Computed values

When Bi$_{\mathrm{Nb}}$ in Nb1 S4 W1 (P$\bar{6}$m2) (1/4 substitution) is calculated with rVV10, the substitutional energy is 5.03 eV.